{"formula": "RhPd3Si2", "sg": "Pmc21", "xc": "DFT (r2SCAN)", "DOS(EF) [per eV per atom]": 0.24}
{"formula": "Rb2AgYCl6", "sg": "P21/c", "xc": "r2SCAN+rVV10", "nearest-neighbour bond length d(Y–Cl) [Å]": 2.62, "nearest-neighbour bond length d(Ag–Cl) [Å]": 2.71, "nearest-neighbour bond length d(Rb–Cl) [Å]": 3.27}
{"formula": "SrPdIO6", "sg": "C2, no. 5", "xc": "DFT (r2SCAN)", "mean-field ordering temperature [K]": 18, "ΘCW [K]": -15, "width of the magnon spectrum [meV]": 10, "largest spin-wave velocity [km/s]": 7.4}
{"formula": "Sc2HfCuAu2Zn3", "sg": "Amm2, no. 38", "xc": "DFT (r2SCAN)", "interband imaginary permittivity ε″ at 0.5 eV": 49, "interband imaginary permittivity ε″ at 0.75 eV": 41, "interband imaginary permittivity ε″ at 1 eV": 29, "interband imaginary permittivity ε″ at 1.25 eV": 25, "interband imaginary permittivity ε″ at 1.5 eV": 26, "interband imaginary permittivity ε″ at 2 eV": 22}